DFT results

crystal; symmetry; system; theory; result
beta-PtO2; Pnnm; temperature: 600, bands: hse06, carriers: electrons, doping: 21; AMSET (r2SCAN's bands fitted to HSE06's, with spin-orbit coupling); "fraction of electron scattering due to polar phonons in the pure crystal at 600 K 28 %; Fröhlich scattering rate for electrons in the pristine material at 600 K 22.5 per ps; electrical conductivity from AMSET at an electron concentration of 10²¹ cm⁻³ and 600 K 1958 S/cm; Seebeck coefficient at 600 K and an electron concentration of 10²¹ cm⁻³ (AMSET) -231 μV/K"
orthorhombic Cs2NiTe2; Pbam; temperature: 600, bands: hse06, carriers: electrons, doping: 21; AMSET (r2SCAN's bands fitted to HSE06's, with spin-orbit coupling); fraction of electron scattering due to polar phonons in the pure crystal at 600 K 94 %
tetragonal MgCd4Te5; I-4m2; -; AMSET without the carriers' screening of phonons (r2SCAN's bands fitted to HSE06's, with spin-orbit coupling); "fraction of electron scattering due to polar phonons in the pure crystal at 600 K 96 %; ratio of the maximum n-type power factor along the best axis to the worst-axis power factor at the same carrier concentration (AMSET, 600 K) 1.0; (S²σ)_max along the best-performing axis (n-type, T = 600 K, AMSET) 4.3 μW/(cm K²); n-type electrical conductivity from AMSET at a carrier density of 10¹⁹ cm⁻³ and T = 600 K 199 S/cm; electron mobility at n = 10¹⁹ cm⁻³ and 600 K (AMSET) 124 cm² V⁻¹ s⁻¹"
monoclinic Cu2SiTe3; Cc; temperature: 600, bands: hse06, carriers: electrons, doping: 19; AMSET without the carriers' screening of phonons (r2SCAN's bands fitted to HSE06's, with spin-orbit coupling); "fraction of electron scattering due to polar phonons in the pure crystal at 600 K 58 %; Fröhlich scattering rate for electrons in the pristine material at 600 K 18.2 per ps; n-type Seebeck coefficient S (10¹⁹ cm⁻³, 600 K, AMSET) -334 μV/K"
tetragonal Zn2SnAs2I2; P-4m2; temperature: 600, bands: hse06, carriers: electrons, doping: 19; AMSET without the carriers' screening of phonons (r2SCAN's bands fitted to HSE06's, with spin-orbit coupling); "fraction of electron scattering due to polar phonons in the pure crystal at 600 K 94 %; Fröhlich scattering rate for electrons in the pristine material at 600 K 90.4 per ps; n-type Seebeck coefficient S (10¹⁹ cm⁻³, 600 K, AMSET) -220 μV/K"
tetragonal Cu2CdSiTe4; I-4; temperature: 600, bands: hse06, carriers: electrons, doping: 19; AMSET without the carriers' screening of phonons (r2SCAN's bands fitted to HSE06's, with spin-orbit coupling); "fraction of electron scattering due to polar phonons in the pure crystal at 600 K 84 %; Fröhlich scattering rate for electrons in the pristine material at 600 K 38.8 per ps; n-type Seebeck coefficient S (10¹⁹ cm⁻³, 600 K, AMSET) -311 μV/K"
rhombohedral Li5SrMgBi2Sb; R3m; -; AMSET without the carriers' screening of phonons (r2SCAN's bands fitted to HSE06's, with spin-orbit coupling); "fraction of electron scattering due to polar phonons in the pure crystal at 600 K 89 %; ratio of the maximum n-type power factor along the best axis to the worst-axis power factor at the same carrier concentration (AMSET, 600 K) 22.6; (S²σ)_max along the best-performing axis (n-type, T = 600 K, AMSET) 35.6 μW/(cm K²); n-type electrical conductivity from AMSET at a carrier density of 10¹⁹ cm⁻³ and T = 600 K 44 S/cm; electron mobility at n = 10¹⁹ cm⁻³ and 600 K (AMSET) 24 cm² V⁻¹ s⁻¹"
Ag2CdGeTe4; I-4; temperature: 600, bands: hse06, carriers: electrons, doping: 19; AMSET without the carriers' screening of phonons (r2SCAN's bands fitted to HSE06's, with spin-orbit coupling); "fraction of electron scattering due to polar phonons in the pure crystal at 600 K 88 %; Fröhlich scattering rate for electrons in the pristine material at 600 K 26.1 per ps; n-type electrical conductivity from AMSET at a carrier density of 10¹⁹ cm⁻³ and T = 600 K 275 S/cm; n-type Seebeck coefficient S (10¹⁹ cm⁻³, 600 K, AMSET) -188 μV/K"